a-InGaZnO$_{4}$ (cooling rate 3 K/ps), Zn atom (neighbours O at 1.93, 1.97, 2.07 and 2.13 Å; nearest metal Ga at 2.91 Å), defect-free, quenched sample 1 | HSE06 ΔSCF on r2SCAN geometries (remark: not checked against measurements; a learned potential made the glass) | core-electron binding energy shift ΔCEBE of Zn 2p from the Zn mean in the defect-free film 0.35 eV